wurtzite GaN with Ca on 8.33% of the cation sites and Ge on 8.33% of the cation sites (stress-free, one quasi-random Ga40Ca4Ge4N48 cell, single domain) was studied in r2SCAN+rVV10 (remark: this method missed its lab check), where its piezoelectric constant d33 equals 3.5 pm/V, its piezoelectric constant d31 equals -1.7 pm/V, its piezoelectric constant d15 equals -4.2 pm/V and its piezoelectric constant d33,f of a clamped film (along c) equals 2.42 pm/V.

wurtzite GaN with Sc on 50% of the cation sites, with the dopants confined to every second basal plane (stress-free, Ga24Sc24N48 cell, single domain) was studied in GGA-PBEsol (remark: the same calculation in r2SCAN+rVV10 missed its lab check), where its piezoelectric constant d33 equals 16.1 pm/V, its piezoelectric constant d31 equals -6.1 pm/V, its piezoelectric constant d15 equals -5.5 pm/V and its piezoelectric constant d33,f of a clamped film (along c) equals 8.57 pm/V.

Within HSE, ZnO (wurtzite), Mg content 25% of all cation sites, Mg in alternate (0001) layers only (stress-free, Zn36Mg12O48 cell, single domain) (remark: the same calculation in r2SCAN+rVV10 missed its lab check) is found to have a piezoelectric constant d33 of 11.5 pm/V, a piezoelectric constant d31 of -5.3 pm/V, a piezoelectric constant d15 of -9.4 pm/V and a piezoelectric constant d33,f of a clamped film (along c) of 6.26 pm/V.

wurtzite ZnO doped with Li on 8.33% of cation sites and charge-compensated by vacancies on 4.17% of the O sites (stress-free, one quasi-random Zn44Li4O46 cell, single domain) was studied in DFT-LDA (remark: the same calculation in r2SCAN+rVV10 missed its lab check), where its piezoelectric constant d33 equals 13.0 pm/V, its piezoelectric constant d31 equals -6.4 pm/V, its piezoelectric constant d15 equals -14.8 pm/V and its piezoelectric constant d33,f of a clamped film (along c) equals 6.49 pm/V.

Within HSE, polar orthorhombic (Pca21) ZrO2 with Pb on 9.38% of the cation sites and compensating vacancies on 4.69% of the O sites (stress-free, one quasi-random Zr29Pb3O61 cell, single domain, axis 1 the long one and 3 along the polarization as counted from fluorite) (remark: not checked against measurements) is found to have a piezoelectric constant d33 of -2.8 pm/V, a piezoelectric constant d31 of -2.3 pm/V, a piezoelectric constant d32 of -8.2 pm/V, a piezoelectric constant d15 of -10.0 pm/V, a piezoelectric constant d24 of 7.2 pm/V and a piezoelectric constant d33,f of a clamped film (along c) of -5.68 pm/V.

Within DFT-LDA, boron-doped wurtzite Ga₀.₇₅Sc₀.₂₅N (8.33% of cation sites) (stress-free, one quasi-random Ga32Sc12B4N48 cell, single domain) (remark: the same calculation in r2SCAN+rVV10 missed its lab check) is found to have a piezoelectric constant d33 of 9.6 pm/V, a piezoelectric constant d31 of -3.8 pm/V, a piezoelectric constant d15 of -3.4 pm/V and a piezoelectric constant d33,f of a clamped film (along c) of 6.29 pm/V.

Within GGA-PBEsol, AlN (wurtzite), La content 8.33% of all cation sites, La in alternate (0001) layers only (stress-free, Al44La4N48 cell, single domain) (remark: the same calculation in r2SCAN+rVV10 missed its lab check) is found to have a piezoelectric constant d33 of 5.8 pm/V, a piezoelectric constant d31 of -2.7 pm/V, a piezoelectric constant d15 of -6.0 pm/V and a piezoelectric constant d33,f of a clamped film (along c) of 4.13 pm/V.

ytterbium-doped wurtzite AlN (33.3% of cation sites) (stress-free, one quasi-random Al32Yb16N48 cell, single domain) was studied in HSE (remark: the same calculation in r2SCAN+rVV10 missed its lab check), where its piezoelectric constant d33 equals 17.8 pm/V, its piezoelectric constant d31 equals -7.3 pm/V, its piezoelectric constant d15 equals -3.8 pm/V and its piezoelectric constant d33,f of a clamped film (along c) equals 9.71 pm/V.

Within r²SCAN, polar orthorhombic ZrO₂ containing Sn on 3.12% of cation sites and uncompensated V_O on 1.56% of O sites (stress-free, one quasi-random Zr31SnO63 cell, single domain, axis 1 the long one and 3 along the polarization as counted from fluorite) (remark: not checked against measurements) is found to have a piezoelectric constant d33 of -1.2 pm/V, a piezoelectric constant d31 of -4.2 pm/V, a piezoelectric constant d32 of -3.7 pm/V, a piezoelectric constant d15 of -4.4 pm/V, a piezoelectric constant d24 of 9.1 pm/V and a piezoelectric constant d33,f of a clamped film (along c) of -3.53 pm/V.

Within HSE, boron-doped wurtzite GaN (20.8% of cation sites) (stress-free, one quasi-random Ga38B10N48 cell, single domain) (remark: the same calculation in r2SCAN+rVV10 missed its lab check; functionals disagree widely) is found to have a piezoelectric constant d33 of 1.0 pm/V and a piezoelectric constant d33,f of a clamped film (along c) of 0.51 pm/V.

wurtzite Al0.83Sc0.17N with compensating vacancies on 2.08% of the cation sites and compensating vacancies on 2.08% of the N sites (stress-free, one quasi-random Al39Sc8N47 cell, single domain) was studied in r²SCAN, where its piezoelectric constant d33 equals 11.5 pm/V, its piezoelectric constant d31 equals -4.0 pm/V, its piezoelectric constant d15 equals -2.6 pm/V and its piezoelectric constant d33,f of a clamped film (along c) equals 7.92 pm/V.

phosphorus-substituted Al₀.₇₅Sc₀.₂₅N in the wurtzite structure at an anion-site concentration of 4.17% (stress-free, one quasi-random Al36Sc12P2N46 cell, single domain) was studied in r²SCAN (remark: the same calculation in r2SCAN+rVV10 missed its lab check), where its piezoelectric constant d33 equals 11.1 pm/V, its piezoelectric constant d31 equals -4.1 pm/V, its piezoelectric constant d15 equals -2.3 pm/V and its piezoelectric constant d33,f of a clamped film (along c) equals 7.45 pm/V.

polar orthorhombic (Pca21) Hf₀.₅Zr₀.₅O₂ with Sn on 18.8% of the cation sites (stress-free, one quasi-random Hf13Zr13Sn6O64 cell, single domain, axis 1 the long one and 3 along the polarization as counted from fluorite) was studied in HSE (remark: not checked against measurements; uncertain, as one strain is very soft), where its piezoelectric constant d33 equals -11.6 pm/V, its piezoelectric constant d31 equals -48.2 pm/V, its piezoelectric constant d32 equals 2.7 pm/V, its piezoelectric constant d15 equals -21.6 pm/V and its piezoelectric constant d24 equals 2.2 pm/V.

Within r²SCAN, wurtzite GaN with Sb on 4.17% of the cation sites (stress-free, one quasi-random Ga46Sb2N48 cell, single domain) (remark: the same calculation in r2SCAN+rVV10 missed its lab check; functionals disagree widely) is found to have a piezoelectric constant d33 of 1.1 pm/V and a piezoelectric constant d33,f of a clamped film (along c) of 0.58 pm/V.

Within GGA-PBEsol, wurtzite Al0.75Sc0.25N with Ti on 8.33% of the cation sites and C on 8.33% of the anion sites (stress-free, one quasi-random Al32Sc12Ti4C4N44 cell, single domain) (remark: the same calculation in r2SCAN+rVV10 missed its lab check) is found to have a piezoelectric constant d33 of 27.7 pm/V, a piezoelectric constant d31 of -9.7 pm/V, a piezoelectric constant d15 of -2.1 pm/V and a piezoelectric constant d33,f of a clamped film (along c) of 14.55 pm/V.

Within GGA-PBEsol, polar orthorhombic (Pca21) Hf₀.₅Zr₀.₅O₂ with Ga on 6.25% of the cation sites and F on 3.12% of the anion sites (stress-free, one quasi-random Hf15Zr15Ga2O62F2 cell, single domain, axis 1 the long one and 3 along the polarization as counted from fluorite) (remark: not checked against measurements) is found to have a piezoelectric constant d33 of -2.0 pm/V, a piezoelectric constant d31 of -4.7 pm/V, a piezoelectric constant d32 of -2.1 pm/V, a piezoelectric constant d15 of -6.1 pm/V, a piezoelectric constant d24 of 9.9 pm/V and a piezoelectric constant d33,f of a clamped film (along c) of -4.01 pm/V.

Within GGA-PBEsol, strontium-doped wurtzite ZnO (25% of cation sites) (stress-free, one quasi-random Zn36Sr12O48 cell, single domain) (remark: the same calculation in r2SCAN+rVV10 missed its lab check; uncertain, as one strain is very soft) is found to have a piezoelectric constant d33 of 25.5 pm/V, a piezoelectric constant d31 of -12.7 pm/V and a piezoelectric constant d15 of -20.8 pm/V.

Within r2SCAN+rVV10, polar orthorhombic (Pca21) HfO₂ with Ce on 25% of the cation sites (stress-free, one quasi-random Hf24Ce8O64 cell, single domain, axis 1 the long one and 3 along the polarization as counted from fluorite) (remark: not checked against measurements) is found to have a piezoelectric constant d33 of -2.9 pm/V, a piezoelectric constant d31 of -0.9 pm/V, a piezoelectric constant d32 of -1.6 pm/V, a piezoelectric constant d15 of -1.1 pm/V, a piezoelectric constant d24 of 8.2 pm/V and a piezoelectric constant d33,f of a clamped film (along c) of -3.85 pm/V.

polar o-phase (Pca21) HfO₂ containing uncompensated O vacancies at a site concentration of 1.56% (stress-free, Hf32O63 cell, single domain, axis 1 the long one and 3 along the polarization as counted from fluorite) was studied in DFT-LDA (remark: not checked against measurements), where its piezoelectric constant d33 equals -3.1 pm/V, its piezoelectric constant d31 equals -1.1 pm/V, its piezoelectric constant d32 equals -1.8 pm/V, its piezoelectric constant d15 equals -1.5 pm/V, its piezoelectric constant d24 equals 7.4 pm/V and its piezoelectric constant d33,f of a clamped film (along c) equals -4.15 pm/V.

polar orthorhombic (Pca21) ZrO2 with Sr on 3.12% of the cation sites and compensating vacancies on 1.56% of the O sites (stress-free, one quasi-random Zr31SrO63 cell, single domain, axis 1 the long one and 3 along the polarization as counted from fluorite) was studied in DFT-LDA (remark: not checked against measurements), where its piezoelectric constant d33 equals -3.6 pm/V, its piezoelectric constant d31 equals 0.1 pm/V, its piezoelectric constant d32 equals -3.8 pm/V, its piezoelectric constant d15 equals -1.8 pm/V, its piezoelectric constant d24 equals 8.5 pm/V and its piezoelectric constant d33,f of a clamped film (along c) equals -4.87 pm/V.

Within GGA-PBEsol, wurtzite AlN carrying Si on the cation sublattice at 4.17% site occupancy and C on the anion sublattice at 4.17% site occupancy (stress-free, one quasi-random Al46Si2C2N46 cell, single domain) (remark: the same calculation in r2SCAN+rVV10 missed its lab check) is found to have a piezoelectric constant d33 of 6.0 pm/V, a piezoelectric constant d31 of -2.5 pm/V, a piezoelectric constant d15 of -3.0 pm/V and a piezoelectric constant d33,f of a clamped film (along c) of 4.52 pm/V.

Within GGA-PBEsol, polar orthorhombic (Pca21) HfO2 with N on 3.12% of the anion sites and F on 3.12% of the anion sites (stress-free, Hf32O60N2F2 cell, single domain, axis 1 the long one and 3 along the polarization as counted from fluorite) (remark: not checked against measurements) is found to have a piezoelectric constant d33 of -1.2 pm/V, a piezoelectric constant d31 of -2.6 pm/V, a piezoelectric constant d32 of -1.9 pm/V, a piezoelectric constant d15 of -2.6 pm/V, a piezoelectric constant d24 of 7.0 pm/V and a piezoelectric constant d33,f of a clamped film (along c) of -2.64 pm/V.

Within GGA-PBEsol, wurtzite AlN with 4.17% Ca and 4.17% Si on the cation sublattice (stress-free, one quasi-random Al44Ca2Si2N48 cell, single domain) (remark: the same calculation in r2SCAN+rVV10 missed its lab check) is found to have a piezoelectric constant d33 of 6.4 pm/V, a piezoelectric constant d31 of -2.7 pm/V, a piezoelectric constant d15 of -3.5 pm/V and a piezoelectric constant d33,f of a clamped film (along c) of 4.67 pm/V.

charge-compensated Al/Si co-doped polar orthorhombic HfO₂ (Pca2_1) with Al on 12.5% and Si on 6.25% of cation sites and vacancies on 3.12% of O sites (stress-free, one quasi-random Hf26Al4Si2O62 cell, single domain, axis 1 the long one and 3 along the polarization as counted from fluorite) was studied in r²SCAN (remark: not checked against measurements; uncertain, as one strain is very soft), where its piezoelectric constant d33 equals -3.2 pm/V, its piezoelectric constant d31 equals -3.4 pm/V, its piezoelectric constant d32 equals -2.0 pm/V, its piezoelectric constant d15 equals -10.2 pm/V and its piezoelectric constant d24 equals 12.5 pm/V.